Task: estimate the r²SCAN+rVV10 result for tantalum triselenide (space group P2₁/m).
Answer: RMS atomic displacement (Ta, a axis, 298 K) 0.079 Å, b-axis RMS displacement of Ta at 298 K 0.069 Å, square root of the c-axis mean-square displacement (MSD) of Ta at 298 K 0.077 Å, RMS atomic displacement (Se, a axis, 298 K) 0.088 Å, b-axis RMS displacement of Se at 298 K 0.079 Å and square root of the c-axis mean-square displacement (MSD) of Se at 298 K 0.089 Å

Task: estimate the r²SCAN result for Pb₃Gd₅ (space group P6₃/mcm).
Answer: square root of the c-axis mean-square displacement (MSD) of Gd at 298 K 0.107 Å, 298 K rms displacement ⟨u_⊥c²⟩^(1/2) of gadolinium atoms 0.098 Å, square root of the c-axis mean-square displacement (MSD) of Pb at 298 K 0.104 Å and 298 K rms displacement ⟨u_⊥c²⟩^(1/2) of lead atoms 0.090 Å

Q: What does r²SCAN give for InCu₂O₄ (space group I4₁/a)?
A: The square root of the c-axis mean-square displacement (MSD) of Cu at 298 K is 0.061 Å, the 298 K rms displacement ⟨u_⊥c²⟩^(1/2) of copper atoms is 0.067 Å, the square root of the c-axis mean-square displacement (MSD) of In at 298 K is 0.075 Å, the 298 K rms displacement ⟨u_⊥c²⟩^(1/2) of indium atoms is 0.066 Å, the square root of the c-axis mean-square displacement (MSD) of O at 298 K is 0.070 Å and the 298 K rms displacement ⟨u_⊥c²⟩^(1/2) of oxygen atoms is 0.078 Å.

Task: estimate the r²SCAN result for Na5AmO6 (space group C2/m).
Answer: RMS atomic displacement (O, a axis, 298 K) 0.090 Å, b-axis RMS displacement of O at 298 K 0.088 Å and square root of the c-axis mean-square displacement (MSD) of O at 298 K 0.092 Å

Q: What does r²SCAN+U give for HfMnSr₂O₆ (space group C2/m)?
A: The RMS atomic displacement (Hf, a axis, 298 K) is 0.052 Å, the b-axis RMS displacement of Hf at 298 K is 0.052 Å, the square root of the c-axis mean-square displacement (MSD) of Hf at 298 K is 0.052 Å, the RMS atomic displacement (O, a axis, 298 K) is 0.087 Å, the b-axis RMS displacement of O at 298 K is 0.092 Å and the square root of the c-axis mean-square displacement (MSD) of O at 298 K is 0.088 Å.

Task: estimate the r²SCAN result for gadolinium disilicate (space group P2₁/c).
Answer: RMS atomic displacement (O, a axis, 298 K) 0.079 Å, b-axis RMS displacement of O at 298 K 0.083 Å and square root of the c-axis mean-square displacement (MSD) of O at 298 K 0.081 Å

Task: estimate the r²SCAN+rVV10 result for Gd₂BaTe₄ (space group Pnma).
Answer: RMS atomic displacement (Ba, a axis, 298 K) 0.119 Å, b-axis RMS displacement of Ba at 298 K 0.102 Å, square root of the c-axis mean-square displacement (MSD) of Ba at 298 K 0.115 Å, RMS atomic displacement (Gd, a axis, 298 K) 0.110 Å, b-axis RMS displacement of Gd at 298 K 0.098 Å and square root of the c-axis mean-square displacement (MSD) of Gd at 298 K 0.103 Å

Q: What does r²SCAN+rVV10 give for GaAlSb2 (space group I-42d)?
A: The square root of the c-axis mean-square displacement (MSD) of Ga at 298 K is 0.106 Å, the 298 K rms displacement ⟨u_⊥c²⟩^(1/2) of gallium atoms is 0.107 Å, the square root of the c-axis mean-square displacement (MSD) of Al at 298 K is 0.106 Å, the 298 K rms displacement ⟨u_⊥c²⟩^(1/2) of aluminum atoms is 0.105 Å, the square root of the c-axis mean-square displacement (MSD) of Sb at 298 K is 0.098 Å and the 298 K rms displacement ⟨u_⊥c²⟩^(1/2) of antimony atoms is 0.099 Å.

Q: What does r²SCAN+rVV10 give for RbGd2CuSe4 (space group Cmcm)?
A: The RMS atomic displacement (Cu, a axis, 298 K) is 0.124 Å, the b-axis RMS displacement of Cu at 298 K is 0.121 Å, the square root of the c-axis mean-square displacement (MSD) of Cu at 298 K is 0.112 Å, the RMS atomic displacement (Se, a axis, 298 K) is 0.090 Å, the b-axis RMS displacement of Se at 298 K is 0.099 Å and the square root of the c-axis mean-square displacement (MSD) of Se at 298 K is 0.104 Å.

Task: estimate the r²SCAN result for Sc₂Ba₂O₅ (space group Pbam).
Answer: RMS atomic displacement (O, a axis, 298 K) 0.095 Å, b-axis RMS displacement of O at 298 K 0.096 Å and square root of the c-axis mean-square displacement (MSD) of O at 298 K 0.089 Å

Task: estimate the r²SCAN+rVV10 result for ZrTeSe4 (space group P2/m).
Answer: RMS atomic displacement (Zr, a axis, 298 K) 0.138 Å, b-axis RMS displacement of Zr at 298 K 0.095 Å, square root of the c-axis mean-square displacement (MSD) of Zr at 298 K 0.104 Å, RMS atomic displacement (Te, a axis, 298 K) 0.160 Å, b-axis RMS displacement of Te at 298 K 0.111 Å and square root of the c-axis mean-square displacement (MSD) of Te at 298 K 0.112 Å

Task: estimate the r²SCAN result for PdGaCrO6 (space group P42nm).
Answer: square root of the c-axis mean-square displacement (MSD) of O at 298 K 0.060 Å and 298 K rms displacement ⟨u_⊥c²⟩^(1/2) of oxygen atoms 0.073 Å

Q: What does r²SCAN give for HfIn₂O₅ (space group Pnma)?
A: The RMS atomic displacement (O, a axis, 298 K) is 0.094 Å, the b-axis RMS displacement of O at 298 K is 0.085 Å and the square root of the c-axis mean-square displacement (MSD) of O at 298 K is 0.088 Å.

Q: What does r²SCAN+U give for double perovskite MoErSr₂O₆?
A: The RMS atomic displacement (Mo, a axis, 298 K) is 0.055 Å, the b-axis RMS displacement of Mo at 298 K is 0.057 Å, the square root of the c-axis mean-square displacement (MSD) of Mo at 298 K is 0.056 Å, the RMS atomic displacement (O, a axis, 298 K) is 0.090 Å, the b-axis RMS displacement of O at 298 K is 0.094 Å and the square root of the c-axis mean-square displacement (MSD) of O at 298 K is 0.093 Å.

Q: What does r²SCAN+U give for Ti₂MnBa₃O₉ (space group P6₃mc)?
A: The square root of the c-axis mean-square displacement (MSD) of O at 298 K is 0.077 Å and the 298 K rms displacement ⟨u_⊥c²⟩^(1/2) of oxygen atoms is 0.078 Å.

Q: What does r²SCAN give for KHSeO3 (space group P-1)?
A: The RMS atomic displacement (K, a axis, 298 K) is 0.145 Å, the b-axis RMS displacement of K at 298 K is 0.141 Å, the square root of the c-axis mean-square displacement (MSD) of K at 298 K is 0.141 Å, the RMS atomic displacement (H, a axis, 298 K) is 0.195 Å, the b-axis RMS displacement of H at 298 K is 0.169 Å and the square root of the c-axis mean-square displacement (MSD) of H at 298 K is 0.169 Å.

Task: estimate the r²SCAN result for SnMgAg₂S₄ (space group I4̄).
Answer: square root of the c-axis mean-square displacement (MSD) of S at 298 K 0.135 Å and 298 K rms displacement ⟨u_⊥c²⟩^(1/2) of sulfur atoms 0.126 Å

Q: What does r²SCAN+rVV10 give for AlAgTeSe (space group Cc)?
A: The RMS atomic displacement (Te, a axis, 298 K) is 0.124 Å, the b-axis RMS displacement of Te at 298 K is 0.121 Å, the square root of the c-axis mean-square displacement (MSD) of Te at 298 K is 0.141 Å, the RMS atomic displacement (Se, a axis, 298 K) is 0.126 Å, the b-axis RMS displacement of Se at 298 K is 0.122 Å and the square root of the c-axis mean-square displacement (MSD) of Se at 298 K is 0.115 Å.

Task: estimate the r²SCAN result for PtCuSr₃O₆ (space group C2/c).
Answer: RMS atomic displacement (Sr, a axis, 298 K) 0.078 Å, b-axis RMS displacement of Sr at 298 K 0.080 Å, square root of the c-axis mean-square displacement (MSD) of Sr at 298 K 0.074 Å, RMS atomic displacement (Cu, a axis, 298 K) 0.070 Å, b-axis RMS displacement of Cu at 298 K 0.091 Å and square root of the c-axis mean-square displacement (MSD) of Cu at 298 K 0.069 Å

Q: What does r²SCAN give for GaCu₂TbSr₂O₇ (space group Ima2)?
A: The RMS atomic displacement (Cu, a axis, 298 K) is 0.093 Å, the b-axis RMS displacement of Cu at 298 K is 0.058 Å, the square root of the c-axis mean-square displacement (MSD) of Cu at 298 K is 0.058 Å, the RMS atomic displacement (Ga, a axis, 298 K) is 0.066 Å, the b-axis RMS displacement of Ga at 298 K is 0.078 Å and the square root of the c-axis mean-square displacement (MSD) of Ga at 298 K is 0.076 Å.

Task: estimate the r²SCAN result for zinc selenite (space group Pnma).
Answer: RMS atomic displacement (Zn, a axis, 298 K) 0.091 Å, b-axis RMS displacement of Zn at 298 K 0.092 Å, square root of the c-axis mean-square displacement (MSD) of Zn at 298 K 0.101 Å, RMS atomic displacement (Se, a axis, 298 K) 0.070 Å, b-axis RMS displacement of Se at 298 K 0.078 Å and square root of the c-axis mean-square displacement (MSD) of Se at 298 K 0.070 Å

Q: What does r²SCAN+rVV10 give for GaSiPS (space group P3m1)?
A: The square root of the c-axis mean-square displacement (MSD) of S at 298 K is 0.120 Å and the 298 K rms displacement ⟨u_⊥c²⟩^(1/2) of sulfur atoms is 0.089 Å.

Q: What does r²SCAN+rVV10 give for TlSbTeSe (space group R3m)?
A: The square root of the c-axis mean-square displacement (MSD) of Se at 298 K is 0.126 Å and the 298 K rms displacement ⟨u_⊥c²⟩^(1/2) of selenium atoms is 0.121 Å.

Q: What does r²SCAN give for lanthanum pyrosilicate (space group P1)?
A: The RMS atomic displacement (La, a axis, 298 K) is 0.073 Å, the b-axis RMS displacement of La at 298 K is 0.076 Å, the square root of the c-axis mean-square displacement (MSD) of La at 298 K is 0.077 Å, the RMS atomic displacement (Si, a axis, 298 K) is 0.065 Å, the b-axis RMS displacement of Si at 298 K is 0.066 Å and the square root of the c-axis mean-square displacement (MSD) of Si at 298 K is 0.067 Å.

Task: estimate the r²SCAN result for ZrSmF₇ (space group P2₁/c).
Answer: RMS atomic displacement (Sm, a axis, 298 K) 0.075 Å, b-axis RMS displacement of Sm at 298 K 0.078 Å, square root of the c-axis mean-square displacement (MSD) of Sm at 298 K 0.079 Å, RMS atomic displacement (Zr, a axis, 298 K) 0.079 Å, b-axis RMS displacement of Zr at 298 K 0.081 Å and square root of the c-axis mean-square displacement (MSD) of Zr at 298 K 0.076 Å

Task: estimate the r²SCAN result for GaInAg₂O₄ (space group P3̄m1).
Answer: square root of the c-axis mean-square displacement (MSD) of O at 298 K 0.077 Å and 298 K rms displacement ⟨u_⊥c²⟩^(1/2) of oxygen atoms 0.082 Å

Task: estimate the r²SCAN+rVV10 result for SnSr₅Se₆ (space group C2/m).
Answer: RMS atomic displacement (Sr, a axis, 298 K) 0.100 Å, b-axis RMS displacement of Sr at 298 K 0.100 Å, square root of the c-axis mean-square displacement (MSD) of Sr at 298 K 0.100 Å, RMS atomic displacement (Sn, a axis, 298 K) 0.125 Å, b-axis RMS displacement of Sn at 298 K 0.126 Å and square root of the c-axis mean-square displacement (MSD) of Sn at 298 K 0.126 Å

Q: What does r²SCAN+rVV10 give for YTeF (space group P4/nmm)?
A: The square root of the c-axis mean-square displacement (MSD) of Y at 298 K is 0.102 Å, the 298 K rms displacement ⟨u_⊥c²⟩^(1/2) of yttrium atoms is 0.079 Å, the square root of the c-axis mean-square displacement (MSD) of Te at 298 K is 0.097 Å, the 298 K rms displacement ⟨u_⊥c²⟩^(1/2) of tellurium atoms is 0.078 Å, the square root of the c-axis mean-square displacement (MSD) of F at 298 K is 0.100 Å and the 298 K rms displacement ⟨u_⊥c²⟩^(1/2) of fluorine atoms is 0.112 Å.

Task: estimate the r²SCAN result for BiGaPd₂Ti₂ (space group I4̄2d).
Answer: square root of the c-axis mean-square displacement (MSD) of Ti at 298 K 0.076 Å, 298 K rms displacement ⟨u_⊥c²⟩^(1/2) of titanium atoms 0.078 Å, square root of the c-axis mean-square displacement (MSD) of Pd at 298 K 0.078 Å, 298 K rms displacement ⟨u_⊥c²⟩^(1/2) of palladium atoms 0.077 Å, square root of the c-axis mean-square displacement (MSD) of Ga at 298 K 0.080 Å and 298 K rms displacement ⟨u_⊥c²⟩^(1/2) of gallium atoms 0.085 Å

Task: estimate the r²SCAN+rVV10 result for copper(II) chloroaluminate (space group P2₁/c).
Answer: RMS atomic displacement (Cu, a axis, 298 K) 0.171 Å, b-axis RMS displacement of Cu at 298 K 0.184 Å, square root of the c-axis mean-square displacement (MSD) of Cu at 298 K 0.175 Å, RMS atomic displacement (Al, a axis, 298 K) 0.166 Å, b-axis RMS displacement of Al at 298 K 0.164 Å and square root of the c-axis mean-square displacement (MSD) of Al at 298 K 0.144 Å

Task: estimate the r²SCAN result for beryllium diphosphide (space group P2₁/c).
Answer: RMS atomic displacement (Be, a axis, 298 K) 0.083 Å, b-axis RMS displacement of Be at 298 K 0.084 Å, square root of the c-axis mean-square displacement (MSD) of Be at 298 K 0.082 Å, RMS atomic displacement (P, a axis, 298 K) 0.071 Å, b-axis RMS displacement of P at 298 K 0.071 Å and square root of the c-axis mean-square displacement (MSD) of P at 298 K 0.071 Å

Q: What does r²SCAN give for β-hafnium oxyphosphate?
A: The RMS atomic displacement (O, a axis, 298 K) is 0.097 Å, the b-axis RMS displacement of O at 298 K is 0.090 Å and the square root of the c-axis mean-square displacement (MSD) of O at 298 K is 0.086 Å.